DFT results

Q: What does DFT-r2SCAN give for hafnium zirconium nitride (Hf$_4$Zr$_2$N$_5$) in C2/m, No. 12?
A: The volumetric mass density is 11.41 g cm⁻³, the E$_{compound}$ − E$_{competing}$ phases is 45 meV per atom, the cohesive energy (E$_{coh}$) is 7.32 eV per atom and the D(E$_F$) is 0.38 per eV per atom.

Q: What does DFT-r2SCAN give for Li2Sr2Ni15 in R-3m?
A: The volumetric mass density is 7.22 g cm⁻³, the E$_{compound}$ − E$_{competing}$ phases is 6 meV per atom, the cohesive energy (E$_{coh}$) is 4.02 eV per atom and the D(E$_F$) is 0.89 per eV per atom.

Task: estimate the DFT-r2SCAN result for SrPd$_2$Zn$_4$ intermetallic in Pnma, No. 62.
Answer: volumetric mass density 7.58 g cm⁻³, E$_{compound}$ − E$_{competing}$ phases 58 meV per atom, cohesive energy (E$_{coh}$) 2.72 eV per atom and D(E$_F$) 0.37 per eV per atom

Q: What does DFT-r2SCAN give for scandium nickel carbide (Sc$_3$NiC$_4$) in Immm, No. 71?
A: The volumetric mass density is 4.52 g cm⁻³, the E$_{compound}$ − E$_{competing}$ phases is -11 meV per atom, the cohesive energy (E$_{coh}$) is 6.43 eV per atom and the D(E$_F$) is 0.21 per eV per atom.

Q: What does DFT-r2SCAN give for Ca4Zr3TaV8O32 in I-42m?
A: The volumetric mass density is 4.27 g cm⁻³, the E$_{compound}$ − E$_{competing}$ phases is 34 meV per atom, the cohesive energy (E$_{coh}$) is 6.37 eV per atom and the D(E$_F$) is 0.11 per eV per atom.

In experiments on Mg2GeO4 (olivine, Pnma), the density is 4.018 g/cm³ (298 K).
Task: estimate the r²SCAN+U result for magnesium orthogermanate in P4$_1$22, No. 91.
Answer: volumetric mass density 4.27 g cm⁻³

Q: What does DFT-r2SCAN give for Cu11Sb3 in Amm2?
A: The volumetric mass density is 9.03 g cm⁻³, the E$_{compound}$ − E$_{competing}$ phases is 86 meV per atom, the cohesive energy (E$_{coh}$) is 3.52 eV per atom and the D(E$_F$) is 0.21 per eV per atom.

Task: estimate the r²SCAN+rVV10 result for α-BaCaAlF$_7$.
Answer: volumetric mass density 4.23 g cm⁻³, E$_{compound}$ − E$_{competing}$ phases -4 meV per atom and cohesive energy (E$_{coh}$) 5.61 eV per atom

Task: estimate the r²SCAN+rVV10 result for zinc titanium niobium oxide (ZnTiNb$_2$O$_8$) in P2, No. 3.
Answer: volumetric mass density 5.41 g cm⁻³, E$_{compound}$ − E$_{competing}$ phases 13 meV per atom and cohesive energy (E$_{coh}$) 6.41 eV per atom

Task: estimate the DFT-PBEsol result for titanium molybdenum nitride (Ti$_7$MoN$_8$) in Fm$\bar{3}$m, No. 225.
Answer: volumetric mass density 6.03 g cm⁻³, E$_{compound}$ − E$_{competing}$ phases 26 meV per atom and D(E$_F$) 0.41 per eV per atom

Q: What does r²SCAN+rVV10 give for barium zinc oxide (Ba$_2$ZnO$_3$) in C2/c, No. 15?
A: The volumetric mass density is 6.25 g cm⁻³, the E$_{compound}$ − E$_{competing}$ phases is -37 meV per atom and the cohesive energy (E$_{coh}$) is 4.95 eV per atom.

Task: estimate the r²SCAN+rVV10 result for AgGa15Ge4Sb8Te4 in Cm.
Answer: volumetric mass density 5.55 g cm⁻³, E$_{compound}$ − E$_{competing}$ phases 52 meV per atom, cohesive energy (E$_{coh}$) 3.20 eV per atom and D(E$_F$) 0.15 per eV per atom

Q: What does DFT-r2SCAN give for K4BaTa6Si4O26 in Amm2?
A: The volumetric mass density is 5.71 g cm⁻³, the E$_{compound}$ − E$_{competing}$ phases is 5 meV per atom and the cohesive energy (E$_{coh}$) is 6.61 eV per atom.

Task: estimate the DFT-r2SCAN result for hafnium nitride (Hf$_{11}$N$_{12}$) in P$\bar{1}$, No. 2.
Answer: volumetric mass density 12.89 g cm⁻³, E$_{compound}$ − E$_{competing}$ phases -1 meV per atom, cohesive energy (E$_{coh}$) 7.51 eV per atom and D(E$_F$) 0.22 per eV per atom

As measured, TaS2 (P-3m1) has a density of 7.16 g/cm³ (1s, x-ray). As measured, TaS2 (phase not stated) has a cohesive energy of 5.87 eV per atom.
Task: estimate the DFT-r2SCAN result for 1T-tantalum disulfide in P$\bar{3}$m1, No. 164.
Answer: volumetric mass density 6.64 g cm⁻³, E$_{compound}$ − E$_{competing}$ phases 23 meV per atom, cohesive energy (E$_{coh}$) 5.80 eV per atom and D(E$_F$) 0.51 per eV per atom

Task: estimate the DFT-r2SCAN result for manganese zinc nitride (Mn$_2$ZnN) in P2$_1$/m, No. 11.
Answer: volumetric mass density 6.67 g cm⁻³, E$_{compound}$ − E$_{competing}$ phases 18 meV per atom, cohesive energy (E$_{coh}$) 3.57 eV per atom and D(E$_F$) 0.30 per eV per atom

Q: What does DFT-r2SCAN give for cerium zirconium oxide (Ce$_5$Zr$_3$O$_{16}$) in C222, No. 21?
A: The volumetric mass density is 6.67 g cm⁻³, the E$_{compound}$ − E$_{competing}$ phases is 42 meV per atom and the cohesive energy (E$_{coh}$) is 7.12 eV per atom.

Task: estimate the r²SCAN+rVV10 result for Y2Zr3Ge4 in Pnma.
Answer: volumetric mass density 6.56 g cm⁻³, E$_{compound}$ − E$_{competing}$ phases 9 meV per atom, cohesive energy (E$_{coh}$) 5.76 eV per atom and D(E$_F$) 0.57 per eV per atom

Q: What does r²SCAN+U+rVV10 give for Hg$_2$NiTeO$_6$ in R$\bar{3}$, No. 148?
A: The volumetric mass density is 9.66 g cm⁻³ and the E$_{compound}$ − E$_{competing}$ phases is 15 meV per atom.

Q: What does DFT-PBEsol give for scandium hafnium nitride (ScHf$_5$N$_6$) in C2/m, No. 12?
A: The volumetric mass density is 12.47 g cm⁻³, the E$_{compound}$ − E$_{competing}$ phases is 2 meV per atom and the D(E$_F$) is 0.28 per eV per atom.

Q: What does DFT-r2SCAN give for Ti$_4$NH$_3$ in R$\bar{3}$m, No. 166?
A: The volumetric mass density is 4.69 g cm⁻³, the E$_{compound}$ − E$_{competing}$ phases is 72 meV per atom, the cohesive energy (E$_{coh}$) is 4.61 eV per atom and the D(E$_F$) is 0.69 per eV per atom.

Task: estimate the DFT-r2SCAN result for Cu$_2$BeGeTe$_4$ in I$\bar{4}$, No. 82.
Answer: volumetric mass density 5.82 g cm⁻³, E$_{compound}$ − E$_{competing}$ phases 9 meV per atom and cohesive energy (E$_{coh}$) 3.27 eV per atom

Q: What does PBE0 give for calcium magnesium vanadium oxide (Ca$_7$Mg$_4$VO$_{12}$) in P3m1, No. 156?
A: The volumetric mass density is 3.61 g cm⁻³ and the E$_{compound}$ − E$_{competing}$ phases is 83 meV per atom.

Q: What does DFT-r2SCAN give for sodium hydrogen cyanamide in Pbcm, No. 57?
A: The volumetric mass density is 1.84 g cm⁻³, the E$_{compound}$ − E$_{competing}$ phases is 41 meV per atom and the cohesive energy (E$_{coh}$) is 4.47 eV per atom.

Q: What does DFT-r2SCAN give for CuPtTe4 in P2/m?
A: The volumetric mass density is 8.48 g cm⁻³, the E$_{compound}$ − E$_{competing}$ phases is 37 meV per atom, the cohesive energy (E$_{coh}$) is 3.32 eV per atom and the D(E$_F$) is 0.44 per eV per atom.

Q: What does DFT-r2SCAN give for zirconium indium sulfide (Zr$_3$InS) in Cmcm, No. 63?
A: The volumetric mass density is 6.61 g cm⁻³, the E$_{compound}$ − E$_{competing}$ phases is 8 meV per atom, the cohesive energy (E$_{coh}$) is 5.44 eV per atom and the D(E$_F$) is 0.58 per eV per atom.

Task: estimate the DFT-r2SCAN result for protactinium zinc germanide (PaZnGe$_2$) in P4/mmm, No. 123.
Answer: volumetric mass density 9.54 g cm⁻³, E$_{compound}$ − E$_{competing}$ phases 19 meV per atom, cohesive energy (E$_{coh}$) 4.26 eV per atom and D(E$_F$) 0.82 per eV per atom

Task: estimate the DFT-r2SCAN result for KAu$_4$Sn$_2$ intermetallic in I$\bar{4}$c2, No. 120.
Answer: volumetric mass density 10.68 g cm⁻³, E$_{compound}$ − E$_{competing}$ phases 23 meV per atom, cohesive energy (E$_{coh}$) 3.24 eV per atom and D(E$_F$) 0.30 per eV per atom

Measurements on SiAs2 (Pbam) find a density of 4.3 g/cm³.
Q: What does r²SCAN+D4 give for orthorhombic SiAs2 in Pbam?
A: The volumetric mass density is 4.20 g cm⁻³ and the E$_{compound}$ − E$_{competing}$ phases is -30 meV per atom.

Q: What does DFT-r2SCAN give for UCo6Ge6 in P6/mmm?
A: The volumetric mass density is 9.82 g cm⁻³, the E$_{compound}$ − E$_{competing}$ phases is 122 meV per atom, the cohesive energy (E$_{coh}$) is 4.49 eV per atom and the D(E$_F$) is 0.42 per eV per atom.

Q: What does DFT-r2SCAN give for PdAu intermetallic in R$\bar{3}$m, No. 166?
A: The volumetric mass density is 15.56 g cm⁻³, the E$_{compound}$ − E$_{competing}$ phases is 37 meV per atom, the cohesive energy (E$_{coh}$) is 3.84 eV per atom and the D(E$_F$) is 0.57 per eV per atom.

Q: What does DFT-PBEsol give for tungsten boride (W$_3$B$_2$) in Cmmm, No. 65?
A: The volumetric mass density is 16.74 g cm⁻³, the E$_{compound}$ − E$_{competing}$ phases is 24 meV per atom and the D(E$_F$) is 0.40 per eV per atom.